First-principles data

Ho3GaO6 (Cmc21) / DD-r²SCANH (remark: 4f levels left out) / theoretical band gap 6.5 eV
Y2ZrO5 (C2/c) / HSE06 / theoretical band gap 4.9 eV
SrBi4Te7 (P-3m1) / optB86b-vdW / theoretical band gap 0.4 eV
PrInTe2 (R-3m) / HSE06 (remark: 4f levels left out) / theoretical band gap 0.1 eV
scheelite-type LuVO4 (I41/a) / G0W0 with spin-orbit coupling / theoretical band gap 4.5 eV [measured: LuVO4 (I41/amd): band gap 3.8 eV (single crystal)]
NaSmGeO4 (Pnma) / r2SCAN (remark: 4f levels left out) / theoretical band gap 4.2 eV
BiPt2O4 (I41/a) / HSE06 / theoretical band gap 0.0 eV
Ti4Cu2In5 (I4/mmm) / r2SCAN / theoretical band gap 0.0 eV